BiFe2LaO6 (R32) by HSE06 (remark: doubtful: the cell and its end members may not have kept one structure) → energy of mixing from LaFeO3 and BiFeO3 in the R-3c structure -1.887 meV/atom